formula & space group & system & theory & remark & result \\
\hline
Al$_2$Ga$_3$N$_4$P & R3m, rhombohedral & - & r2SCAN+D3(BJ) & - & near-Fermi-level density of states (DOS, window half-width ≈ 0.2 eV) 0.067 states/eV per atom \\
Zr3V3SiAs2 & P-62m & on the lattice of Zr3Ti3SiAs2 & DFT-PBEsol & - & near-Fermi-level density of states (DOS, window half-width ≈ 0.2 eV) 0.801 states/eV per atom; spin polarization around the Fermi energy 49.20 %; highest spin moment of any atom 0.960 Bohr magnetons \\
BaLa$_2$Zn$_2$ & Cmmm, orthorhombic & - & MS0 & - & near-Fermi-level density of states (DOS, window half-width ≈ 0.2 eV) 1.327 states/eV per atom \\
AgCdY$_2$ & P4/mmm, tetragonal & under biaxial strain of +1.2% in the (001) plane & HISS & - & near-Fermi-level density of states (DOS, window half-width ≈ 0.2 eV) 0.516 states/eV per atom; Fermi-surface average of v$_F$ 6.073 10⁵ m/s; elastic strain energy 2.673 meV atom⁻¹; mean in-plane stress σ$_∥$ (positive = tensile) 1.530 GPa \\
NiO$_2$Pd & R-3m, rhombohedral & under biaxial strain of -0.5% in the (0001) plane & DFT-HSE06 & - & near-Fermi-level density of states (DOS, window half-width ≈ 0.2 eV) 0.444 states/eV per atom; Fermi-surface average of v$_F$ 3.904 10⁵ m/s; elastic strain energy 0.548 meV atom⁻¹; mean in-plane stress σ$_∥$ (positive = tensile) -1.731 GPa \\
MnFe2Co3 & P4/mmm & -2.4% biaxial strain in the (110) plane & DFT-PBEsol & - & near-Fermi-level density of states (DOS, window half-width ≈ 0.2 eV) 0.667 states/eV per atom; spin polarization around the Fermi energy 10.57 %; highest spin moment of any atom 2.873 Bohr magnetons; elastic strain energy 19.29 meV atom⁻¹; mean in-plane stress σ$_∥$ (positive = tensile) -11.81 GPa \\
In$_5$Ni & P4/mmm, tetragonal & at the lattice parameters of Mg$_5$Ni & DFT-r2SCAN & - & near-Fermi-level density of states (DOS, window half-width ≈ 0.2 eV) 0.378 states/eV per atom \\
Cu$_4$S$_4$TeZn & I-4, tetragonal & - & DFT-PBEsol & - & near-Fermi-level density of states (DOS, window half-width ≈ 0.2 eV) 0.650 states/eV per atom; polycrystalline shear modulus in the Voigt-Reuss-Hill approximation 14.11 GPa; polycrystalline Young's modulus (Hill) 40.13 GPa; elastic stiffness coefficient c$_{11}$ 97.32 GPa; elastic stiffness coefficient c$_{12}$ 75.25 GPa; elastic stiffness coefficient c$_{13}$ 82.71 GPa \\
Mg2ZrAu4Ge & P4/mmm & on the lattice of Mg2ZrRh4Ge & DFT-HSE06 & - & near-Fermi-level density of states (DOS, window half-width ≈ 0.2 eV) 0.327 states/eV per atom \\
Hf2TaNbC4 & P2/m & on the lattice of Ti2TaNbC4 & DFT-PBEsol & - & near-Fermi-level density of states (DOS, window half-width ≈ 0.2 eV) 0.265 states/eV per atom \\
BaPdSb$_2$ & Cmcm, orthorhombic & - & DFT-PBEsol & doubtful & near-Fermi-level density of states (DOS, window half-width ≈ 0.2 eV) 0.308 states/eV per atom \\
AsGaInSb & P2$_1$/m, monoclinic & at the lattice parameters of InGaPSb & DFT-r2SCAN & - & near-Fermi-level density of states (DOS, window half-width ≈ 0.2 eV) 0.336 states/eV per atom \\